Within PBEsol on HSE06 geometries, a defect pair of interstitial O and a C-on-Si substitution in alpha-quartz O₂Si (charge -1, spin 1/2, about C1 symmetry, nucleus: O with 2 Si at 1.58 to 1.71 Å, 2.34 Å from the atom with the most spin) (remark: this charge is never the stable one) is found to have a ¹⁷O isotropic hyperfine coupling constant of -14.1 MHz, an A_dip(¹⁷O) (A∥ = A_iso + 2A_dip) of -9.29 MHz, a ¹⁷O NQCC of -4.97 MHz and a spin-up minus spin-down electron count in the atom's Voronoi cell of 0.054 electrons. The reaction Hf(NMe2)4 → C8H23HfN4* + H* (by C-H scission; Hf(NMe2)4 = tetrakis(dimethylamido)hafnium) at a full inhibitor layer of aniline (bound by aniline → C6H6N* + ½ H2; 2.0 per nm²), less one molecule per cell, on clean tungsten (110) surface (supercell area 1.48 nm², p_gas = 10 Pa) was studied in transition-state theory on rev-vdW-DF2//r2SCAN+rVV10 (remark: not checked against measurements; an unconfirmed saddle; with estimated vibrations), where its activation energy for reaction out of the adsorbed state from the Arrhenius equation at 250 °C equals 0.38 eV, its lg(k/s⁻¹) for the reaction starting from the adsorbed state, 250 °C equals 9.5, its log10 of the rate constant of the reverse reaction in s⁻¹ at 250 °C equals -2.0 and its log10 of the reactive sticking probability at 250 °C equals 0.0. Within PBE0-D3(BJ)//ωB97X-D3(BJ), the gas-phase dissociative ionization e⁻ + CHFCl2 → CHFCl + Cl⁺ + 2 e⁻ is found to have a thermochemical threshold E_th(0 K) of 16.33 eV. hydrogen transfer from adsorbed CH₃CC to the N-terminated ε-TaN(101̄1) surface to form adsorbed CH₂CC was studied in RPBE//rev-vdW-DF2, where its activation energy (E_a) relative to the adsorbed reactant state equals 0.54 eV. An O atom (bonded to 3 Hf at 2.16 to 2.23 Å; 1.5 Å into the amorphous HfO2 from the interface) in a stack of HfO2 on Ge(001) was studied in HSE (remark: one small model of the interface), where its ground-state intrinsic atomic orbital charge q_IAO of O equals -0.88 e. Within HSE, scandium-doped ZrO₂, monoclinic P21/c polymorph, 18.8% cation-site substitution, 4.69% of O sites vacant as compensation (cell and ions relaxed to zero stress, single Zr₂₆Sc₆O₆₁ SQS cell) (remark: not checked against measurements) is found to have an ε_∞ (mean) of 4.34. the gas-phase reaction NbF5 + SiH4 → NbHF4 + SiH3F was studied in PBE0-D3(BJ), where its size of the imaginary frequency along the reaction coordinate at the transition state equals 280 cm⁻¹, its breaking Si-H bond length in the transition state equals 1.692 Å, its breaking Nb-F bond length in the transition state equals 2.098 Å, its transition-state Nb-H bond length (bond being formed) equals 1.885 Å and its transition-state F-Si bond length (bond being formed) equals 1.852 Å. Hf₀.₅Zr₀.₅O₂ (polar orthorhombic Pca2₁) doped with Al on 6.25% of the cation sublattice and charge-balanced by vacancies on 1.56% of O sites (biaxially strained (0%) (111) film, single Hf₁₅Zr₁₅Al₂O₆₃ SQS, coherent polarization reversal by exchange of the polar and nonpolar spacer layers) was studied in r2SCAN+rVV10 (remark: not checked against measurements), where its energy difference between the reversed and initial states at fixed dopant positions equals 22.9 meV per formula unit, its ferroelectric polarization P_s along c, half of the total reversal 2P_s equals 41.2 μC/cm² and its P_s along the film normal equals 24.0 μC/cm². An H atom (neighbours Zn at 1.55 Å (which has 2 O), Zn at 1.81 Å (4 O); nearest O at 2.56 and 2.56 Å) at an O vacancy holding two H (charge 0; as two H on metals; the missing O was bonded to 3 In and 1 Ga; nearest metals Ga at 1.9 Å, In at 2.3 Å, In at 2.4 Å, In at 2.8 Å and In at 3.6 Å) in low-density a-InGaZnO₄ model with ρ = 5.53 g·cm⁻³ was studied in LAK on r2SCAN geometries (remark: such values missed their lab check, which had only other elements; a learned potential made the glass; includes a lasting rearrangement of the glass), where its C_Q(²H) equals 0.078 MHz and its η_Q equals 0.27. Within r2SCAN+rVV10 on r2SCAN geometries, the recoil ejection of F from the surface of 2×1 reconstructed (100) face of silicon with one OH and one hydrogen per dimer in a same-side arrangement along the row, after 2.5 OH groups per square nanometer are swapped for fluorine (outward normal impulse on the fluorine atom, bound to 1 surface silicon atom and recessed 0.60 Å from the highest atom, 1.18 nm² simulation cell at 0 K) (remark: the same calculation in r2SCAN missed its lab check on differences between elements' cohesive energies) is found to have a single-point removal energy of neutral F with no geometry optimization of 5.82 eV. Within r2SCAN on r2SCAN+rVV10 geometries, a C atom (bonded to 3 H and N; one of 10 alike) of gaseous pentakis(dimethylamido)tantalum (Ta(NMe2)5) (molecule in vacuo) is found to have a net Bader charge of the carbon atom in the ground state of 0.42 e, a final-state partial charge on C from Bader analysis, including the charge of the core hole of -0.72 e and a range (max − min) of C 1s shifts over like atoms in the initial-state approximation of 0.35 eV. Within DD-PBE0 on HSE06 geometries, the C interstitial in beta-N₄Si₃ (charge +3, spin 1/2, about Cs symmetry, nucleus: N with 3 Si at 1.72 to 1.75 Å, 2.61 Å from the atom with the most spin) is found to have an isotropic ¹⁴N hfcc of 4.19 MHz, a ¹⁴N anisotropic hyperfine constant b (A∥ = a + 2b) of 1.14 MHz, a ¹⁴N quadrupole coupling constant e²qQ/h of -2.22 MHz and a spin-up minus spin-down electron count in the atom's Voronoi cell of 0.021 electrons. a t-ZrO₂ (112) slab in vacuum (P42/nmc, 8 cation layers) (both surfaces with 1 × (2 Cl in place of one O) per 37 Å² cell each, indexed to a 3.6 Å × 3.6 Å × 5.2 Å cell) was studied in r2SCAN+rVV10 (remark: not checked against measurements; it may have no barrier to the lower form; only metastable), where its average bond length in cation layer 1 from the surface (averaged over both surfaces) equals 2.177 Å, its average bond length in cation layer 2 from the surface (averaged over both surfaces) equals 2.133 Å, its average bond length in cation layer 3 from the surface (averaged over both surfaces) equals 2.159 Å and its average bond length in cation layer 4 from the surface (averaged over both surfaces) equals 2.149 Å. Within dielectric-dependent range-separated hybrid r2SCAN, substrate-free 1L-GaSe with one adsorbed Bi atom (remark: the defect holds the carrier little better than the perfect sheet does; a charge is only barely stable; such values missed their lab check) is found to have an acceptor ionization energy (0/−1) of 3.65 eV, a (0/−1) CTL below the CBM of 0.08 eV and a CTL (0/-1) w.r.t. vacuum of -3.14 eV. the gas-phase reaction Y(iPr-fmd)3 → Y(iPr-fmd)2 + iPr-fmd (iPr-fmd: N,N'-diisopropylformamidinato) was studied in a collision-limit estimate on r2SCAN-D4//PBE0-D3(BJ) (remark: not checked against measurements; the functionals disagree widely), where its upper-limit estimate of log10(k_∞ / s⁻¹) at T = 200 °C equals -29.6, its upper-limit estimate of log10(k_∞ / s⁻¹) at T = 300 °C equals -20.4 and its upper-limit estimate of log10(k_∞ / s⁻¹) at T = 400 °C equals -13.9. the reaction H2* → 2 H* on Al-terminated θ-CuAl2(001) precovered with 15.7 Al per nm² (1.46 nm² cell) was studied in harmonic transition-state theory on r2SCAN+rVV10//rev-vdW-DF2 (remark: the same calculation in rev-vdW-DF2 missed its lab check on clean surfaces' barriers; a stray imaginary mode, so a lower structure may lie near; the surface itself rearranges), where its log10 of the forward rate constant in s⁻¹ at 200 °C equals 4.1, its log10 of the forward rate constant in s⁻¹ at 300 °C equals 5.0 and its log10 of the forward rate constant in s⁻¹ at 400 °C equals 5.6. The reaction MoO2Cl2 → MoOCl2* + O* at a full inhibitor layer of butanal (bound by butanal → C4H7O* + ½ H2; 5.9 per nm²), less one molecule per cell, on clean molybdenum (110) surface (1.54 nm² supercell) was studied in optB88-vdW//r2SCAN+rVV10 (remark: not checked against measurements; the inhibitors move aside, over an unknown barrier), where its ΔE, separated reactants → adsorbed products equals -3.04 eV. Al on W(110) in pseudomorphic registry was studied in RPBE (remark: the same calculation in r2SCAN+rVV10 missed its lab check on wetting), where its formation energy per atom of monolayer 1 relative to the unstrained bulk metal (negative = wetting) equals -0.80 eV, its formation energy per atom of monolayer 2 relative to the unstrained bulk metal equals -0.17 eV, its formation energy per atom of monolayer 3 relative to the unstrained bulk metal equals 0.06 eV, its change in surface free energy from the first ML at 0 K, with the metal chemical potential set to the bulk metal equals -1.78 J/m^2, its cohesive energy per atom of the first monolayer on the substrate, including film–substrate bonding, vs. free atoms (positive = bound) equals 3.96 eV and its energy of the substrate-capped first monolayer relative to the uncapped overlayer, per film atom equals 0.97 eV. the elementary step RuCl₃* + * → RuCl₂* + Cl* on RuAl(100) with Al termination was studied in harmonic transition-state theory on RPBE//rev-vdW-DF2, where its log₁₀(k_−1/s⁻¹), reverse step, per site with θ = 1 for each reacting adsorbate, T = 300 °C equals 5.6. A Cl-on-S substitution in zinc-blende SZn (F4̄3m) (energetically preferred configuration in each charge state) was studied in r²SCAN (remark: not checked against measurements), where its elastic dipole P at charge +1, Fermi level at the valence band maximum, with P_ij = P δ_ij (positive for expansion of the host) equals 4.2 eV. [001](010) slip in orthorhombic NiSi (Pnma) (1.67 Å gap between the atomic planes sheared past each other, unit cell with b < a < c) was studied in r²SCAN (remark: not checked against measurements), where its unstable stacking energy, atoms relaxed only perpendicular to the fault plane equals 1927 mJ/m², its fractional slip displacement at the energy maximum, relaxed only along the plane normal equals 0.29 and its maximum restoring stress, relaxation along the plane normal only equals 21.69 GPa. the hcp Ru(0001) / 14.7 O atoms per nm² / CsCl-type NiAl(110) junction (lowest layer listed first, 13 and 7 surface cells matched, strain within 1.1%, close-packed rows parallel) was studied in LDA + Landauer transport (remark: the same calculation in r2SCAN missed its lab check on sharp joins of pure metals; an idealized interface; its magnetic state is unsure; a lower structure may exist), where its specific resistance for spin-up electrons equals 5.40 fΩ m² and its specific resistance of the spin-down channel equals 5.40 fΩ m². Within scalar-relativistic Hartree-Fock, an isolated pair of neutral Ar and Zn atoms (lowest electronic state found, relative to the separate atoms) (remark: not checked against measurements) is found to have an interaction energy ΔE_int at 3 Å of 0.296 eV, an interaction energy ΔE_int at 3.25 Å of 0.166 eV and an interaction energy ΔE_int at 3.5 Å of 0.092 eV. A Cr-on-Al substitution in α-Al₂O₃ was studied in HSE (remark: this method missed its lab check on levels), where its zero-phonon transition energy for hole capture by the q = -1 defect equals 5.92 eV, its Franck–Condon shift for hole capture at charge -1 equals 1.66 eV, its mean energy of the phonons coupled to hole capture by a centre of charge -1 equals 78 meV, its lower bound on the Huang–Rhys factor S for hole capture in charge state -1 equals 21.3, its classical barrier for nonradiative hole capture in charge state -1 equals 2.75 eV and its luminescence peak if a centre of charge -1 captures a hole radiatively equals 4.27 eV.